DFT results

Calculations on Bi substituting for Ge (site 4 of 9) in SnGe9Si2 (Cm) (1 in 27) with revTPSS yield a computed energy gap between occupied and unoccupied states of 0.000 eV.